First-principles data

r2SCAN predicts that the (01-12) surface of Sr7ZrSi6O21 (R-3) has a surface energy of 1.22 J/m².

r2SCAN predicts that the (112) surface of LaAu4 (I4/mmm) has a surface energy of 0.90 J/m².

r2SCAN predicts that an orthorhombic ReW₂Ti(001) slab (Immm, orthorhombic) has a surface energy of 3.26 J/m².

r2SCAN gives an InHf₂C MAX phase(10-11) slab a surface energy of 2.08 J/m².

r2SCAN gives a monoclinic RuNb₄(110) slab (C2/m, monoclinic) a surface energy of 2.69 J/m².

r2SCAN predicts that a cubic Mo₇W₂₄Zr(110) slab (Fm-3m, cubic) has a surface energy of 3.32 J/m².

r2SCAN predicts that the (100) surface of Zr3TiGe4O12 (Pm) has a surface energy of 0.54 J/m².

r2SCAN gives a monoclinic Sn₃AgLa₃(001) slab (C2/m, monoclinic) a surface energy of 0.81 J/m².

r2SCAN gives the (001) surface of V20Si4C7P (Cmm2) a surface energy of 2.77 J/m².

r2SCAN predicts that a cubic Pt₃La(210) slab (Pm-3m, cubic) has a surface energy of 1.18 J/m².

r²SCAN+rVV10 predicts that a tetragonal VInO₄(123) slab (I-4, tetragonal) has a surface energy of 0.73 J/m².

r²SCAN+rVV10 predicts that the (10-1) surface of Y3Fe2Ru4 (P-1) has a surface energy of 2.22 J/m².

r2SCAN predicts that the (20-21) surface of Pt2B (P63/mmc) has a surface energy of 1.26 J/m².

r2SCAN gives a monoclinic Ta₃YN₆(201) slab (P2₁/m, monoclinic) a surface energy of 1.13 J/m².

r2SCAN predicts that the (211) surface of Nb3Al2N (P4132) has a surface energy of 2.30 J/m².

r2SCAN gives a trirutile-type Ta₂MgO₆(110) slab a surface energy of 1.05 J/m².